Simulation summary

Within PET-OMat-S (machine-learned potential), ordered Cd₀.₆Zn₀.₄S (R3m) (+1% strain applied along the [112̄0] axis) is found to have a strain-induced change in total energy of 0.422 meV/atom and an applied uniaxial stress (σ > 0 for tension) of 0.574 GPa.